Relaxed structures from a DFT study of dmpd adsorbed on Ru(10-15) precovered with 13.3 O per nm²

They can include metastable forms and reference structures, such as a clean host or a free molecule. Learned potentials proposed many of the starting structures, and made any amorphous part.

A slab (C7H11O18Ru80), relaxed in rev-vdW-DF2 with the first 40 atoms held:
116
Lattice="12.5651 0 0 -1.1695 10.7792 0 0 0 25" pbc="T T F"
Ru 6.883 0.747 6
Ru 6.591 3.442 6
Ru 6.299 6.136 6
Ru 6.006 8.831 6
Ru 0.308 0.034 6.134
Ru 0.016 2.728 6.134
Ru -0.276 5.423 6.134
Ru -0.569 8.118 6.134
Ru 4.544 1.856 6.803
Ru 4.252 4.551 6.803
Ru 3.96 7.246 6.803
Ru 3.667 9.941 6.803
Ru 10.535 1.143 6.937
Ru 10.242 3.838 6.937
Ru 9.95 6.533 6.937
Ru 9.657 9.227 6.937
Ru 2.498 0.271 7.607
Ru 2.205 2.966 7.607
Ru 1.913 5.661 7.607
Ru 1.621 8.355 7.607
Ru 8.196 2.252 7.741
Ru 7.903 4.947 7.741
Ru 7.611 7.642 7.741
Ru 7.318 10.337 7.741
Ru 0.159 1.381 8.411
Ru -0.134 4.075 8.411
Ru -0.426 6.77 8.411
Ru -0.718 9.465 8.411
Ru 6.149 0.667 8.544
Ru 5.857 3.362 8.544
Ru 5.564 6.057 8.544
Ru 5.272 8.752 8.544
Ru 10.385 2.49 9.214
Ru 10.092 5.185 9.214
Ru 9.8 7.88 9.214
Ru 9.508 10.574 9.214
Ru 3.81 1.777 9.348
Ru 3.518 4.471 9.348
Ru 3.225 7.166 9.348
Ru 2.933 9.861 9.348
Ru 8.36 0.91 9.969
Ru 8.084 3.595 9.994
Ru 7.772 6.295 10.001
Ru 7.488 9.012 9.989
Ru 1.752 0.204 10.135
Ru 1.466 2.861 10.11
Ru 1.172 5.612 10.123
Ru 0.885 8.254 10.136
Ru 5.985 2.007 10.821
Ru 5.652 4.705 10.82
Ru 5.365 7.395 10.808
Ru 5.098 10.103 10.819
Ru 11.991 1.27 10.928
Ru 11.705 3.972 10.925
Ru 11.406 6.723 10.91
Ru 11.118 9.382 10.972
Ru 3.994 0.443 11.637
Ru 3.703 3.135 11.632
Ru 3.107 8.483 11.641
Ru 3.436 5.828 11.656
Ru 9.694 2.418 11.8
Ru 9.413 5.175 11.797
Ru 9.117 7.769 11.771
Ru 8.834 10.545 11.8
Ru 1.297 4.22 12.351
Ru 0.777 9.613 12.428
Ru 1.576 1.57 12.498
Ru 7.288 3.533 12.514
Ru 7.003 6.197 12.523
Ru 0.936 6.913 12.513
Ru 6.678 8.887 12.487
Ru 7.529 0.814 12.567
O 8.518 9.112 13.133
O 9.397 1.039 13.241
Ru 11.925 2.744 13.22
O 9.129 3.744 13.183
Ru 11.642 5.236 13.199
O 2.946 0.334 13.318
O 2.613 3.075 13.297
O 2.269 5.668 13.273
O 2.06 8.356 13.307
Ru 11.038 10.74 13.311
Ru 5.427 1.893 13.369
O 9.642 6.643 13.372
Ru 11.17 8.008 13.444
Ru 4.534 10.093 13.364
Ru 5.027 4.617 13.495
Ru 4.72 7.343 13.492
O 6.914 4.818 13.994
O 6.611 7.532 13.964
O -0.247 9.459 14.11
O 0.559 1.494 14.219
O -0.064 6.724 14.258
O 6.674 0.717 14.444
O 4.942 3.076 14.714
O 11.627 3.953 14.655
O 4.403 5.931 14.732
O 4.335 8.833 14.717
H 8.545 6.24 15.435
H 7.751 10.069 15.44
C 10.287 10.612 15.421
H 10.726 0.645 15.489
H 7.814 8.283 15.541
C 9.751 9.295 15.647
H 12.414 0.053 15.899
C 10.643 8.203 15.858
C 8.279 9.211 15.878
H -0.885 8.509 16.016
C 9.013 6.224 16.427
C 10.369 6.879 16.422
H 9.109 5.174 16.733
C 11.432 6.231 16.957
H -0.134 6.668 16.958
H 8.132 9.27 16.974
H 8.322 6.717 17.127
H 11.323 5.237 17.393

A slab (C7H11O18Ru80), relaxed in rev-vdW-DF2 with the first 40 atoms held:
116
Lattice="12.5651 0 0 -1.1695 10.7792 0 0 0 25" pbc="T T F"
Ru 6.883 0.747 6
Ru 6.591 3.442 6
Ru 6.299 6.136 6
Ru 6.006 8.831 6
Ru 0.308 0.034 6.134
Ru 0.016 2.728 6.134
Ru -0.276 5.423 6.134
Ru -0.569 8.118 6.134
Ru 4.544 1.856 6.803
Ru 4.252 4.551 6.803
Ru 3.96 7.246 6.803
Ru 3.667 9.941 6.803
Ru 10.535 1.143 6.937
Ru 10.242 3.838 6.937
Ru 9.95 6.533 6.937
Ru 9.657 9.227 6.937
Ru 2.498 0.271 7.607
Ru 2.205 2.966 7.607
Ru 1.913 5.661 7.607
Ru 1.621 8.355 7.607
Ru 8.196 2.252 7.741
Ru 7.903 4.947 7.741
Ru 7.611 7.642 7.741
Ru 7.318 10.337 7.741
Ru 0.159 1.381 8.411
Ru -0.134 4.075 8.411
Ru -0.426 6.77 8.411
Ru -0.718 9.465 8.411
Ru 6.149 0.667 8.544
Ru 5.857 3.362 8.544
Ru 5.564 6.057 8.544
Ru 5.272 8.752 8.544
Ru 10.385 2.49 9.214
Ru 10.092 5.185 9.214
Ru 9.8 7.88 9.214
Ru 9.508 10.574 9.214
Ru 3.81 1.777 9.348
Ru 3.518 4.471 9.348
Ru 3.225 7.166 9.348
Ru 2.933 9.861 9.348
Ru 8.37 0.904 10.022
Ru 8.084 3.607 10.023
Ru 7.797 6.296 10.013
Ru 7.465 8.985 10.005
Ru 1.468 2.886 10.098
Ru 1.174 5.583 10.097
Ru 1.764 0.185 10.153
Ru 0.885 8.281 10.153
Ru 5.957 2.032 10.819
Ru 5.661 4.682 10.826
Ru 5.375 7.42 10.807
Ru 5.143 10.082 10.775
Ru 12.008 1.257 10.949
Ru 11.742 4 10.932
Ru 11.414 6.737 10.949
Ru 11.099 9.383 10.877
Ru 4.024 0.501 11.589
Ru 3.152 8.464 11.583
Ru 3.709 3.072 11.685
Ru 3.415 5.88 11.696
Ru 9.703 2.337 11.795
Ru 9.396 5.182 11.793
Ru 9.114 7.754 11.779
Ru 8.82 10.55 11.782
Ru 1.539 1.463 12.407
Ru 1.3 4.236 12.351
Ru 0.936 6.986 12.411
Ru 7.565 0.808 12.533
Ru 6.986 6.201 12.516
Ru 7.314 3.52 12.564
Ru 6.708 8.919 12.567
Ru 0.381 9.586 12.645
O 2.403 9.807 12.865
O 9.206 3.722 13.149
O 8.615 9.116 13.139
Ru 11.943 2.776 13.172
Ru 11.669 5.246 13.169
O 2.496 2.964 13.303
O 2.197 5.732 13.309
O 10.22 1.014 13.379
O 9.62 6.588 13.379
Ru 12.1 0.221 13.537
Ru 4.986 4.623 13.539
Ru 11.277 7.778 13.53
Ru 4.325 10.012 13.509
Ru 5.243 1.937 13.564
Ru 4.634 7.322 13.563
O 6.535 7.502 13.95
O 1.463 0.217 14.016
O 7.149 2.111 13.967
O 6.882 4.857 13.978
O 0.592 8.189 14.019
O 6.232 10.23 13.99
O 11.665 3.998 14.618
O 4.842 0.549 14.776
O 4.587 3.242 14.787
O 4.32 5.894 14.794
O 3.94 8.581 14.77
H 8.035 10.111 15.343
H 8.239 8.143 15.353
C 12.052 1.041 15.613
C 11.369 6.993 15.61
C 10.869 9.382 15.614
C 10.397 8.033 15.695
H -0.608 9.49 15.681
C 10.137 10.61 15.705
H 11.511 1.972 15.789
H 11.02 5.973 15.782
H 9.503 0.977 15.916
H 0.55 1.061 15.859
H 8.843 6.558 15.856
H -0.153 7.182 15.872
C 8.976 7.639 15.981
C 8.667 10.715 15.999
H 8.749 7.891 17.031
H 8.492 10.38 17.035

A slab (C7H11O18Ru80), relaxed in rev-vdW-DF2 with the first 40 atoms held:
116
Lattice="12.5651 0 0 -1.1695 10.7792 0 0 0 25" pbc="T T F"
Ru 6.883 0.747 6
Ru 6.591 3.442 6
Ru 6.299 6.136 6
Ru 6.006 8.831 6
Ru 0.308 0.034 6.134
Ru 0.016 2.728 6.134
Ru -0.276 5.423 6.134
Ru -0.569 8.118 6.134
Ru 4.544 1.856 6.803
Ru 4.252 4.551 6.803
Ru 3.96 7.246 6.803
Ru 3.667 9.941 6.803
Ru 10.535 1.143 6.937
Ru 10.242 3.838 6.937
Ru 9.95 6.533 6.937
Ru 9.657 9.227 6.937
Ru 2.498 0.271 7.607
Ru 2.205 2.966 7.607
Ru 1.913 5.661 7.607
Ru 1.621 8.355 7.607
Ru 8.196 2.252 7.741
Ru 7.903 4.947 7.741
Ru 7.611 7.642 7.741
Ru 7.318 10.337 7.741
Ru 0.159 1.381 8.411
Ru -0.134 4.075 8.411
Ru -0.426 6.77 8.411
Ru -0.718 9.465 8.411
Ru 6.149 0.667 8.544
Ru 5.857 3.362 8.544
Ru 5.564 6.057 8.544
Ru 5.272 8.752 8.544
Ru 10.385 2.49 9.214
Ru 10.092 5.185 9.214
Ru 9.8 7.88 9.214
Ru 9.508 10.574 9.214
Ru 3.81 1.777 9.348
Ru 3.518 4.471 9.348
Ru 3.225 7.166 9.348
Ru 2.933 9.861 9.348
Ru 8.359 0.904 9.968
Ru 8.079 3.59 9.992
Ru 7.764 6.296 9.998
Ru 7.482 9.001 9.977
Ru 1.756 0.212 10.132
Ru 1.464 2.863 10.108
Ru 1.172 5.606 10.117
Ru 0.885 8.26 10.142
Ru 5.981 2.002 10.82
Ru 5.653 4.719 10.839
Ru 5.37 7.38 10.829
Ru 5.095 10.106 10.819
Ru 11.987 1.272 10.925
Ru 11.695 3.996 10.93
Ru 11.389 6.712 10.919
Ru 11.107 9.395 10.968
Ru 3.988 0.441 11.63
Ru 3.693 3.138 11.631
Ru 3.429 5.828 11.648
Ru 3.102 8.488 11.634
Ru 9.688 2.405 11.798
Ru 9.421 5.093 11.775
Ru 9.144 7.812 11.78
Ru 8.834 10.527 11.81
Ru 1.295 4.224 12.346
Ru 0.756 9.629 12.449
Ru 1.563 1.582 12.497
Ru 7.276 3.515 12.525
Ru 0.942 6.885 12.491
Ru 6.677 8.895 12.499
Ru 7.521 0.811 12.571
Ru 7.032 6.207 12.614
O 9.393 1.029 13.234
Ru 11.909 2.748 13.22
O 9.121 3.693 13.203
Ru 11.621 5.255 13.22
O 8.956 6.419 13.194
O 8.521 9.118 13.166
O 2.945 0.346 13.309
O 2.603 3.08 13.299
O 2.282 5.664 13.271
Ru 11.31 8.06 13.296
O 2.05 8.352 13.291
Ru 11.039 10.747 13.315
Ru 5.41 1.88 13.363
Ru 4.517 10.095 13.357
Ru 5.01 4.607 13.499
Ru 4.706 7.35 13.491
O 6.877 4.771 14.028
O 6.567 7.575 14.008
O 0.544 1.51 14.223
O -0.074 6.747 14.232
O -0.234 9.517 14.171
O 6.663 0.714 14.444
O 4.912 3.064 14.708
O 11.645 3.979 14.659
O 4.396 5.931 14.728
O 4.295 8.835 14.71
C 10.237 10.608 15.406
H 10.676 0.642 15.458
H 8.472 6.255 15.477
H 7.696 10.075 15.469
H 7.746 8.296 15.634
C 9.695 9.294 15.669
H 12.355 0.058 15.9
C 10.579 8.211 15.883
C 8.225 9.23 15.931
H 11.627 8.503 15.974
C 10.324 6.88 16.416
C 8.968 6.227 16.455
H 9.067 5.174 16.748
C 11.404 6.217 16.906
H -0.163 6.655 16.888
H 8.093 9.333 17.025
H 8.299 6.718 17.177
H 11.307 5.215 17.324

A slab (C7H11O18Ru80), relaxed in rev-vdW-DF2 with the first 40 atoms held:
116
Lattice="12.5651 0 0 -1.1695 10.7792 0 0 0 25" pbc="T T F"
Ru 6.883 0.747 6
Ru 6.591 3.442 6
Ru 6.299 6.136 6
Ru 6.006 8.831 6
Ru 0.308 0.034 6.134
Ru 0.016 2.728 6.134
Ru -0.276 5.423 6.134
Ru -0.569 8.118 6.134
Ru 4.544 1.856 6.803
Ru 4.252 4.551 6.803
Ru 3.96 7.246 6.803
Ru 3.667 9.941 6.803
Ru 10.535 1.143 6.937
Ru 10.242 3.838 6.937
Ru 9.95 6.533 6.937
Ru 9.657 9.227 6.937
Ru 2.498 0.271 7.607
Ru 2.205 2.966 7.607
Ru 1.913 5.661 7.607
Ru 1.621 8.355 7.607
Ru 8.196 2.252 7.741
Ru 7.903 4.947 7.741
Ru 7.611 7.642 7.741
Ru 7.318 10.337 7.741
Ru 0.159 1.381 8.411
Ru -0.134 4.075 8.411
Ru -0.426 6.77 8.411
Ru -0.718 9.465 8.411
Ru 6.149 0.667 8.544
Ru 5.857 3.362 8.544
Ru 5.564 6.057 8.544
Ru 5.272 8.752 8.544
Ru 10.385 2.49 9.214
Ru 10.092 5.185 9.214
Ru 9.8 7.88 9.214
Ru 9.508 10.574 9.214
Ru 3.81 1.777 9.348
Ru 3.518 4.471 9.348
Ru 3.225 7.166 9.348
Ru 2.933 9.861 9.348
Ru 8.359 0.926 10.017
Ru 8.07 3.601 10.001
Ru 7.76 6.294 9.999
Ru 7.477 8.976 10.006
Ru 1.762 0.212 10.12
Ru 1.466 2.858 10.11
Ru 1.186 5.603 10.117
Ru 0.893 8.261 10.121
Ru 5.96 2.01 10.827
Ru 5.673 4.707 10.842
Ru 5.374 7.392 10.847
Ru 5.074 10.092 10.827
Ru 11.977 1.315 10.915
Ru 11.706 3.993 10.912
Ru 11.41 6.73 10.905
Ru 11.127 9.375 10.971
Ru 3.994 0.444 11.721
Ru 3.72 3.115 11.685
Ru 3.427 5.824 11.661
Ru 3.134 8.512 11.667
Ru 8.754 10.505 11.674
Ru 9.727 2.3 11.799
Ru 9.449 5.115 11.764
Ru 9.155 7.794 11.788
Ru 1.3 4.164 12.339
Ru 1.507 1.537 12.413
Ru 0.983 6.899 12.431
Ru 0.681 9.653 12.359
Ru 7.613 0.815 12.533
Ru 7.328 3.5 12.563
Ru 7.055 6.214 12.592
Ru 6.739 8.926 12.57
O 9.232 3.68 13.141
Ru 11.663 5.249 13.169
O 8.973 6.404 13.221
O 8.655 9.192 13.163
Ru 10.933 10.769 13.182
O 2.762 0.316 13.348
O 2.52 2.968 13.312
O 2.268 5.632 13.275
Ru 11.38 8.09 13.286
O 1.954 8.427 13.268
O 10.497 1.359 13.474
Ru 5.296 1.929 13.544
Ru 11.9 2.718 13.534
Ru 4.994 4.625 13.542
Ru 4.705 7.327 13.547
Ru 4.425 10.018 13.532
O 7.199 2.106 13.978
O 6.87 4.81 13.994
O 6.58 7.542 14.001
O 6.324 10.255 13.994
O -0.021 6.753 14.133
O 11.802 4.204 14.723
O 4.925 0.523 14.779
O 4.63 3.219 14.779
O 4.359 5.922 14.787
O 4.033 8.617 14.775
H 9.456 8.54 15.076
H 0.223 10.542 15.226
C 10.408 8.068 15.308
C -0.826 10.225 15.265
H 8.784 10.41 15.421
C 11.979 0.476 15.512
C -0.089 1.846 15.468
H 1.003 1.953 15.482
C 11.579 8.803 15.552
H 10.35 7.046 15.69
H 1.135 8.426 15.865
C 10.592 0.254 16.06
H 10.078 1.214 16.194
H 11.974 2.525 16.161
C 0.161 8.224 16.337
H 0.061 7.146 16.499
H 9.497 10.534 17.041
H 0.168 8.729 17.32

A slab (C7H11O18Ru80), relaxed in rev-vdW-DF2 with the first 40 atoms held:
116
Lattice="12.5651 0 0 -1.1695 10.7792 0 0 0 25" pbc="T T F"
Ru 6.883 0.747 6
Ru 6.591 3.442 6
Ru 6.299 6.136 6
Ru 6.006 8.831 6
Ru 0.308 0.034 6.134
Ru 0.016 2.728 6.134
Ru -0.276 5.423 6.134
Ru -0.569 8.118 6.134
Ru 4.544 1.856 6.803
Ru 4.252 4.551 6.803
Ru 3.96 7.246 6.803
Ru 3.667 9.941 6.803
Ru 10.535 1.143 6.937
Ru 10.242 3.838 6.937
Ru 9.95 6.533 6.937
Ru 9.657 9.227 6.937
Ru 2.498 0.271 7.607
Ru 2.205 2.966 7.607
Ru 1.913 5.661 7.607
Ru 1.621 8.355 7.607
Ru 8.196 2.252 7.741
Ru 7.903 4.947 7.741
Ru 7.611 7.642 7.741
Ru 7.318 10.337 7.741
Ru 0.159 1.381 8.411
Ru -0.134 4.075 8.411
Ru -0.426 6.77 8.411
Ru -0.718 9.465 8.411
Ru 6.149 0.667 8.544
Ru 5.857 3.362 8.544
Ru 5.564 6.057 8.544
Ru 5.272 8.752 8.544
Ru 10.385 2.49 9.214
Ru 10.092 5.185 9.214
Ru 9.8 7.88 9.214
Ru 9.508 10.574 9.214
Ru 3.81 1.777 9.348
Ru 3.518 4.471 9.348
Ru 3.225 7.166 9.348
Ru 2.933 9.861 9.348
Ru 8.355 0.898 10.023
Ru 8.06 3.606 10.011
Ru 7.78 6.303 10.015
Ru 7.477 8.986 10.024
Ru 1.768 0.178 10.143
Ru 1.465 2.914 10.119
Ru 1.177 5.553 10.118
Ru 0.889 8.289 10.145
Ru 5.95 2.029 10.817
Ru 5.664 4.685 10.82
Ru 5.375 7.422 10.811
Ru 5.147 10.079 10.778
Ru 11.733 3.997 10.928
Ru 11.11 9.383 10.884
Ru 12.002 1.267 10.972
Ru 11.41 6.725 10.972
Ru 4.023 0.518 11.591
Ru 3.155 8.444 11.588
Ru 9.642 2.353 11.72
Ru 3.698 3.077 11.689
Ru 9.346 5.168 11.731
Ru 3.408 5.873 11.694
Ru 9.117 7.747 11.767
Ru 8.819 10.57 11.775
Ru 1.591 1.452 12.385
Ru 0.984 6.998 12.388
Ru 7.567 0.804 12.531
Ru 1.324 4.226 12.462
Ru 6.986 6.208 12.515
Ru 7.302 3.52 12.56
Ru 6.721 8.921 12.571
Ru 0.437 9.582 12.605
O 2.461 9.812 12.863
O 9.22 3.722 13.122
O 8.638 9.12 13.125
Ru 11.774 2.663 13.179
Ru 11.502 5.307 13.179
O 2.553 2.907 13.32
O 2.24 5.783 13.315
O 10.418 1.184 13.401
O 9.838 6.438 13.401
Ru 5.008 4.632 13.542
Ru 4.366 10.014 13.512
Ru 12.194 0.144 13.565
Ru 5.255 1.945 13.567
Ru 4.657 7.317 13.561
Ru 11.35 7.849 13.556
O 1.557 0.199 13.992
O 7.165 2.111 13.968
O 6.911 4.865 13.983
O 6.564 7.508 13.959
O 0.677 8.214 13.998
O 6.279 10.235 13.999
O 0.142 4.098 14.12
O 4.878 0.549 14.778
O 4.618 3.252 14.798
O 4.347 5.899 14.803
O 3.998 8.59 14.78
H 8.342 8.114 15.315
H 8.134 10.088 15.315
C 12.159 1.028 15.594
C 11.489 6.989 15.591
C 10.972 9.371 15.599
C 10.499 8.016 15.671
H -0.509 9.482 15.715
C 10.232 10.599 15.681
H 11.61 1.96 15.758
H 11.143 5.964 15.752
H 8.949 6.532 15.822
H 9.588 0.959 15.879
H 0.651 1.058 15.862
H -0.037 7.179 15.866
C 9.077 7.614 15.95
C 8.76 10.7 15.97
H 8.838 7.863 16.997
H 8.58 10.372 17.007

A slab (O18Ru80), relaxed in rev-vdW-DF2 with the first 40 atoms held:
98
Lattice="12.5651 0 0 -1.1695 10.7792 0 0 0 25" pbc="T T F"
Ru 6.883 0.747 6
Ru 6.591 3.442 6
Ru 6.299 6.136 6
Ru 6.006 8.831 6
Ru 0.308 0.034 6.134
Ru 0.016 2.728 6.134
Ru -0.276 5.423 6.134
Ru -0.569 8.118 6.134
Ru 4.544 1.856 6.803
Ru 4.252 4.551 6.803
Ru 3.96 7.246 6.803
Ru 3.667 9.941 6.803
Ru 10.535 1.143 6.937
Ru 10.242 3.838 6.937
Ru 9.95 6.533 6.937
Ru 9.657 9.227 6.937
Ru 2.498 0.271 7.607
Ru 2.205 2.966 7.607
Ru 1.913 5.661 7.607
Ru 1.621 8.355 7.607
Ru 8.196 2.252 7.741
Ru 7.903 4.947 7.741
Ru 7.611 7.642 7.741
Ru 7.318 10.337 7.741
Ru 0.159 1.381 8.411
Ru -0.134 4.075 8.411
Ru -0.426 6.77 8.411
Ru -0.718 9.465 8.411
Ru 6.149 0.667 8.544
Ru 5.857 3.362 8.544
Ru 5.564 6.057 8.544
Ru 5.272 8.752 8.544
Ru 10.385 2.49 9.214
Ru 10.092 5.185 9.214
Ru 9.8 7.88 9.214
Ru 9.508 10.574 9.214
Ru 3.81 1.777 9.348
Ru 3.518 4.471 9.348
Ru 3.225 7.166 9.348
Ru 2.933 9.861 9.348
Ru 8.352 0.904 9.968
Ru 8.074 3.591 9.991
Ru 7.757 6.294 10.005
Ru 7.473 9.001 9.989
Ru 1.758 0.207 10.148
Ru 1.465 2.86 10.111
Ru 1.173 5.605 10.118
Ru 0.886 8.266 10.156
Ru 5.98 1.999 10.826
Ru 5.653 4.724 10.846
Ru 5.373 7.389 10.846
Ru 5.098 10.103 10.832
Ru 11.978 1.292 10.898
Ru 11.697 3.993 10.927
Ru 11.389 6.694 10.894
Ru 11.097 9.387 10.918
Ru 3.978 0.436 11.646
Ru 3.688 3.139 11.634
Ru 3.098 8.492 11.644
Ru 3.425 5.829 11.656
Ru 9.688 2.409 11.79
Ru 9.421 5.096 11.774
Ru 9.133 7.817 11.771
Ru 8.817 10.515 11.785
Ru 1.294 4.223 12.349
Ru 1.544 1.577 12.523
Ru 7.278 3.518 12.528
Ru 0.942 6.877 12.497
Ru 6.716 8.913 12.535
Ru 0.697 9.628 12.514
Ru 7.532 0.816 12.587
Ru 7.046 6.221 12.638
O 9.432 1.022 13.223
Ru 11.892 2.742 13.223
O 9.126 3.695 13.198
Ru 11.617 5.253 13.217
O 8.98 6.431 13.198
Ru 11.3 8.05 13.19
O 8.594 9.137 13.206
Ru 11.004 10.746 13.195
O 2.93 0.337 13.326
O 2.596 3.067 13.3
O 2.28 5.663 13.28
O 2.031 8.366 13.292
Ru 5.411 1.884 13.365
Ru 4.516 10.104 13.364
Ru 5.017 4.613 13.501
Ru 4.732 7.36 13.497
O 6.884 4.773 14.03
O 6.591 7.603 14.03
O 0.449 1.432 14.237
O -0.141 6.784 14.23
O -0.431 9.502 14.238
O 6.66 0.724 14.445
O 4.907 3.071 14.702
O 11.692 3.991 14.652
O 4.394 5.938 14.717
O 4.285 8.837 14.702
